Simulation summary

compound	system	method	remark	result
Cu_Ga with added H near the a-Al$_2$O$_3$/a-InGaZnO$_4$ interface	1.9 Å from interface 1 on the amorphous InGaZnO$_4$ side	DFT-r2SCAN	one site in one model; not checked against measurements	energy gain on capture of a free H atom (positive if bound) without change of the charge state 0 4.25 eV; H binding energy with E$_F$ at midgap of a-InGaZnO$_4$ (free-atom reference, positive = bound) 4.25 eV
Hf_In with added H near the a-Al$_2$O$_3$/a-In$_3$GaZn$_2$O$_8$ interface	2.4 Å from interface 1 on the amorphous In$_3$GaZn$_2$O$_8$ side	HISS	one site in one model; not checked against measurements	energy released on binding a free H atom, with the Fermi level at the valence-band maximum of amorphous In$_3$GaZn$_2$O$_8$ 5.81 eV; H binding energy with E$_F$ at midgap of a-In$_3$GaZn$_2$O$_8$ (free-atom reference, positive = bound) 4.22 eV; E$_b$(H) at E$_F$ = E$_C$ of a-In$_3$GaZn$_2$O$_8$ (vs. free H atom, E$_b$ > 0 means bound) 2.62 eV
H-decorated O vacancy near the interface of amorphous HfO$_2$ on amorphous InGa$_3$Zn$_2$O$_8$	1.0 Å from interface 1 on the amorphous HfO$_2$ side	DFT-HSE06	one site in one model; includes a wider rearrangement of the stack; a lower structure may be missing; the passivant doesn't stay bonded at the defect; not checked against measurements	energy released on binding a free H atom, with the Fermi level at the valence-band maximum of amorphous InGa$_3$Zn$_2$O$_8$ 5.38 eV; H binding energy with E$_F$ at midgap of a-InGa$_3$Zn$_2$O$_8$ (free-atom reference, positive = bound) 3.95 eV; E$_b$(H) at E$_F$ = E$_C$ of a-InGa$_3$Zn$_2$O$_8$ (vs. free H atom, E$_b$ > 0 means bound) 2.52 eV
H-decorated O vacancy near the interface of amorphous SiO$_2$ on amorphous InGaZnO$_4$	3.3 Å from interface 1 on the amorphous InGaZnO$_4$ side	DFT-r2SCAN	one site in one model; includes a wider rearrangement of the stack; a lower structure may be missing; the passivant doesn't stay bonded at the defect; its depth differs with its charge; not checked against measurements	energy released on binding a free H atom, with the Fermi level at the valence-band maximum of amorphous InGaZnO$_4$ 4.21 eV; H binding energy with E$_F$ at midgap of a-InGaZnO$_4$ (free-atom reference, positive = bound) 3.45 eV; E$_b$(H) at E$_F$ = E$_C$ of a-InGaZnO$_4$ (vs. free H atom, E$_b$ > 0 means bound) 2.70 eV
an O dangling bond (backed by one Si) with added H near the interface of SiO2 on Si(001) (model 2)	3.8 Å into the amorphous SiO2 from interface 2	DFT-r2SCAN	one site in one model; its depth differs with its charge; a lower structure may be missing; the same calculation in HSE06 missed its lab check	hydrogen binding energy referenced to the free atom for a Fermi level at the silicon valence band edge (positive when bound) 4.77 eV; H binding energy with respect to the isolated atom, Fermi energy at the centre of the Si band gap (positive if binding is favourable) 4.39 eV; E$_{bind}$ (isolated H atom reference, E$_F$ = E$_{CBM}$(Si), > 0 if bound) 4.01 eV
an O vacancy with added H near the interface of amorphous Al2O3 on bixbyite In2O3(001)	1.2 Å into the amorphous Al2O3 from interface 1	DFT-r2SCAN	one site in one model; a lower structure may be missing; the passivant doesn't stay bonded at the defect; includes a wider rearrangement of the stack; its depth differs with its charge; not checked against measurements	E$_{bind}$ referenced to a free H atom (Fermi energy at the VBM of bixbyite-phase In$_2$O$_3$, positive if favorable) 5.00 eV; H binding energy E$_b$ (free-atom reference, positive if bound, E$_F$ at bixbyite In$_2$O$_3$ midgap) 4.16 eV; binding energy relative to an isolated H atom with the Fermi level at the conduction band minimum of bixbyite In$_2$O$_3$ (positive = bound) 3.33 eV